Calculated properties

Calculations on the (110) surface of WMn2Si in Fm-3m (4.1 Å film) with r2SCAN+SOC (remark: doubtful) yield a work function Φ of 4.84 eV. Calculations on Ir2As2TeSe in P2_1, No. 4 with SCAN0 (remark: doubtful: it includes the strain energy of another functional's geometry) yield an alloy formation enthalpy from the P213 parent compounds IrAsTe and IrAsSe of 29.73 meV atom⁻¹. Calculations on the SrCaO2(110) surface in P4/mmm, No. 123 (t_film = 7.4 Å) with HSE06 yield a mean nearest-neighbour distance of 2.419 angstrom, a separation of the film's two opposite outermost atomic planes of 5.117 angstrom and a shortest interatomic distance of 2.337 angstrom. With HSE06, we obtain for a neutral Si vacancy in LaZnSi in I41md (30-atom cell, from the pure elements) (remark: doubtful: it includes the strain energy of another functional's geometry) a defect formation energy of 2.30 eV.